Computed values

An O atom (bonded to 3 Ga; 2.84 Å from the defect) at an O vacancy holding one H (charge +1; as H on metal; the missing O was bonded to 3 Ga; nearest metals Ga at 1.9 Å, Ga at 2.1 Å, Ga at 2.1 Å, Ga at 3.0 Å and Ga at 3.2 Å) in a-Ga2O3 was studied in LAK on r²SCAN geometries (remark: such values missed their lab check; a learned potential made the glass), where its ¹⁷O quadrupolar coupling constant C_Q equals 5.24 MHz.